Simulation summary

1. Ag2ZnCl4 [I-42m, no. 121]: r2SCAN+rVV10 volume 26 Å³ per atom
2. Zn6SiO8 [P-42m, no. 111]: DFT-HSE06 volume 12 Å³ per atom
3. TiVW4 [P4/mmm]: DFT-r2SCAN volume 15 Å³ per atom
4. KTh2Nb3O12 [C2/c, no. 15]: DFT-r2SCAN volume 14 Å³ per atom
5. Pd3Pt5P [Cmcm, no. 63]: DFT-r2SCAN volume 15 Å³ per atom
6. TiMo2NiB3 [Cmcm, no. 63]: r2SCAN+rVV10 volume 10 Å³ per atom
7. HgInTeCl3 [P21/m, no. 11]: optB86b-vdW volume 29 Å³ per atom
8. CaAuAs [P-62m, no. 189]: DFT-r2SCAN volume 21 Å³ per atom